First-principles data

Within r2SCAN with HSE06 band edges, interstitial P in chalcopyrite MgSiP2 (I-42d) (in the growth that favours it most) is found to have a formation energy with Fermi level at valence band top (charge +3) of 1.27 eV, a formation energy with Fermi level at valence band top (charge +2) of 1.68 eV, a formation energy with Fermi level at valence band top (charge +1) of 1.54 eV, a formation energy with Fermi level at valence band top (charge 0) of 2.56 eV and a formation energy with Fermi level at valence band top (charge -1) of 3.87 eV.

Zn on Cu's site in MgCuAs (P4/nmm) (in the growth that favours it most) was studied in r2SCAN with HSE06 band edges (remark: further charges may be stable), where its formation energy with Fermi level at valence band top (charge +1) equals 0.95 eV and its formation energy with Fermi level at valence band top (charge 0) equals 1.17 eV.

Within r2SCAN+rVV10 with HSE06 band edges, Te on Cd's site in Cd3ZnTe4 (I-42m) (site 4d at 0 0.5 0.25, in the growth that favours it most) is found to have a formation energy with Fermi level at valence band top (charge +2) of 0.92 eV, a formation energy with Fermi level at valence band top (charge +1) of 1.05 eV, a formation energy with Fermi level at valence band top (charge 0) of 1.53 eV, a formation energy with Fermi level at valence band top (charge -1) of 2.90 eV and a formation energy with Fermi level at valence band top (charge -2) of 4.40 eV.

Within r2SCAN with HSE06 band edges, a La self-interstitial (La(i)) in tetragonal LaOF (in the growth limit that most favours this defect) (remark: further charges may be stable) is found to have a formation energy with Fermi level at valence band top (charge +3) of -7.69 eV and a formation energy with Fermi level at valence band top (charge +2) of -4.18 eV.

A S monovacancy (V(S)) in C14H12Ag2N8S2 (Aea2) (in equilibrium with the competing phases the host would decompose into) was studied in r2SCAN+rVV10 with HSE06 band edges, where its formation energy with Fermi level at valence band top (charge 0) equals 0.81 eV.

Antisite Si on the Ge sublattice (Si(Ge)) in Ca2GeSiN4 (I-4) (in equilibrium with the competing phases the host would decompose into) was studied in r2SCAN with HSE06 band edges (remark: further charges may be stable), where its formation energy with Fermi level at valence band top (charge 0) equals -0.04 eV.

Within r2SCAN+rVV10 with HSE06 band edges, N at the As position (N(As)) in CaAs (P-62m) (2e site, x = 0, y = 0, z = 0.29, in the growth limit that most favours the defect) is found to have a formation energy with Fermi level at valence band top (charge 0) of 2.28 eV, a formation energy with Fermi level at valence band top (charge -1) of 2.83 eV and a formation energy with Fermi level at valence band top (charge -2) of 3.45 eV.

Li on Zn's site in BaZn3Sn4O12 (Im-3) (in the growth that favours it most) was studied in r2SCAN with HSE06 band edges, where its formation energy with Fermi level at valence band top (charge +1) equals 1.26 eV and its formation energy with Fermi level at valence band top (charge -1) equals 2.66 eV.